First-principles data

Compound	Symmetry	Case	Theory	Remark	Result
H interstitial in amorphous In-Ga-Zn-O (In:Ga:Zn = 1:2:1)	-	charge +1, as a hydroxyl whose O is bonded to In at 2.21 Å, In at 2.25 Å, with the next O 1.9 Å from H	DFT-r2SCAN	a learned potential made the glass; this method's wavenumbers just missed their lab check	O-H stretching frequency in the harmonic approximation 3477 1/cm; d_O-H 0.977 Å; Bader charge of the hydrogen atom 0.58 e
ZrC (zirconium carbide)	No. 225	solute Ru atoms, rich limits set by the pure elements or spontaneous vacancies, ignoring other compounds	DFT-r2SCAN	this method missed its lab check	equilibrium activation energy Q for diffusion via C vacancies in the Zr-rich limit, measured from its lowest-energy site 3.58 eV; equilibrium E_a for C-vacancy-assisted diffusion from the ground-state site, C-rich 7.01 eV
an extra Sb atom in amorphous SiO2	-	charge -1, Fermi level at mid-gap, mean over cells' lowest sites	DFT-r2SCAN	not checked against measurements; a learned potential made the glass	dissolution energy relative to bulk Sb 4.43 eV; dissolution energy with respect to a free Sb atom 1.89 eV
gas-phase dissociation Ge(OMe)3⁻ → Ge(OMe)2 + OCH3⁻	-	-	ωB97M-V//ωB97X-D3(BJ)	not checked against measurements	D(0 K) 2.54 eV
2×1-reconstructed Si(100) slab with both atoms of every dimer singly Cl-terminated	-	S atom (in O2S; bonded to 2 O, and to Si of the surface) of reacted SO2 (inserted into a surface Si-Si bond), coverage 0.85 per nm²	r2SCAN on r2SCAN+rVV10 geometries	other products may be lower	ground-state q_Bader(S) 1.26 e
Zn solute at the bcc Mo Σ17(530)[001] STGB	-	1.15 solute atoms per nm²	DFT-r2SCAN	this method missed its lab check	energy change on moving the solute from its most stable bulk Mo site to the most stable segregation site (negative if bound) -0.55 eV
amorphous Ta2O5 with 4.7 OH per nm²	-	reaction O-H* + Ru(tmm)(CO)3 → O-Ru(CO)3(tmm·H)* (Ru(tmm)(CO)3 = tricarbonyl(trimethylenemethane)ruthenium), 1.27 nm² cell	ωB97M-V//r2SCAN+rVV10	r2SCAN+rVV10 missed its lab check on barriers; a lower path may exist; one patch of a glass that a learned potential made; the slab has a lower form	activation barrier from the adsorbed state 1.28 eV; apparent activation energy relative to the separated reactants 0.24 eV
tetragonal (P42/nmc) Hf0.5Zr0.5O2 doped with P on 12.5% of the cation sites and charge-compensating vacancies on 3.12% of the cation sites	-	stress-free, one quasi-random Zr14Hf13P4O64 cell	DFT-r2SCAN	the same calculation in r2SCAN+rVV10 missed its lab check; the tetragonal cell is distorted, and is tetragonal only on average	total energy relative to monoclinic -56.7 meV per formula unit
isolated slab with 6 metal-atom layers built from bulk antipolar Pbca Hf0.5Zr0.5O2 in the (010) orientation	-	indexed on a 10.0 × 5.2 × 5.1 Å cell, Hf and Zr in alternate planes, with 5 H2O taken up on each face per 51 Å² cell	r2SCAN+rVV10	not checked against measurements; some molecules are loosely bound and turn easily; sensitive to the arrangement of H	absolute difference in E_vac between the top and bottom surfaces 0.20 eV; IE shift vs. bare film (from bulk E_v, avg. of both faces) -2.70 eV
amorphous SiO2 with 2.1 OSiMe3 and 2.1 OH per nm², with adsorbed NH2	-	coverage 0.69 per nm², intact	ωB97M-V//r2SCAN+rVV10	not checked against measurements; distant slab atoms move, so it may depend on the cell's size; one small patch, and a learned potential made the glass; the surface is metastable, as it has a lower form; at best metastable, as a reacted form is lower in r2SCAN+rVV10	E_ad (negative values indicate attraction to the surface) -0.55 eV
Ca3Hf2O7 member of the Ruddlesden-Popper homologous series	-	(001) film at 0% biaxial strain, space group Cmc21	r2SCAN+rVV10	not checked against measurements	average Ca bond length 2.387 Å; minimum Ca bond distance d_min 2.246 Å; Ca effective coordination number 5.6; largest Ca displacement magnitude u_max from ideal positions 0.38 Å; average Hf bond length 2.080 Å; minimum Hf bond distance d_min 2.059 Å
gas-phase reaction B(OMe)3 + NH3 → B(NH2)(OMe)2 + MeOH	-	-	r2SCAN-D4//PBE0-D3(BJ)	not checked against measurements; the barrier from the reactants' complex may be much higher	enthalpy of activation at 298 K (one step, relative to separated reactants) 93.8 kJ mol⁻¹
β-silicon nitride	No. 176	H_i-P_Si, net spin 0 μB at charge 0 and 1 μB at charge -1	DFT-r2SCAN	it has rearranged away from the named sites; one charge is never the lowest (negative U)	ΔQ in the one-dimensional configuration coordinate diagram (0/-1) 3.01 amu^½ Å; maximum atomic displacement between charge states 0 and -1 0.44 Å
bcc W(110) / MnP-type PtSi(010) junction	-	listed from the bottom up, matched at 14:3 surface cells, strained by up to 1.8%, each crystal's close-packed rows turned from the last one's by 6°	r2SCAN + Landauer transport	this method missed its lab check on sharp joins of pure metals; an idealized interface; a lower structure may exist	Sharvin-corrected specific resistance 3.04 fΩ m²; electron reflection coefficient R (mean), bottom W side incidence 74.3 %; average reflection probability of electrons arriving from the overlying PtSi 51.4 %; Landauer–Büttiker conductance per unit area 0.2068 ×10¹⁵ S/m²
CH3* → CH2* + H* on Ru(10-15)	-	-	optB88-vdW//rev-vdW-DF2	the same calculation in rev-vdW-DF2 missed its lab check	barrier height from the adsorbed reactant to the transition state 0.61 eV
adsorbed Ta(CH3O)N species on the N-terminated (10-11) facet of ε-phase TaN	-	-	rev-vdW-DF2	-	tantalum–nitrogen bond length in the adsorbate 1.91 Å